monoclinic hafnium dioxide, point defect Na_Hf, net magnetization 1 μB (q = -2), 0 μB (q = -3) | HISS (remark: one charge is never the lowest (negative U); such barriers missed their lab check, and real ones can be far lower) | electron capture barrier Eb (classical, CCD, initial charge state q = -2) 1.16 eV | Marcus barrier height for electron trapping at the defect with charge -2 1.38 eV